{"formula": "C44H30N4", "sg": "P-1", "xc": "r²SCAN+rVV10", "electrons per atom (filled shells, C 2p)": 2.8, "band centre from the valence band top (filled shells, C 2p) [eV]": -5.19, "electrons per atom (filled shells, H 1s)": 0.7, "band centre from the valence band top (filled shells, H 1s) [eV]": -6.62, "electrons per atom (filled shells, N 2p)": 3.6, "band centre from the valence band top (filled shells, N 2p) [eV]": -4.98}
{"formula": "K2MnBr2F2", "sg": "I4/mmm", "xc": "r²SCAN+U", "electrons per atom (filled shells, K 3p)": 6.0, "band centre from the valence band top (filled shells, K 3p) [eV]": -11.96, "electrons per atom (filled shells, Mn 3d)": 5.2, "band centre from the valence band top (filled shells, Mn 3d) [eV]": -2.33, "electrons per atom (filled shells, Br 4p)": 5.7, "band centre from the valence band top (filled shells, Br 4p) [eV]": -1.34}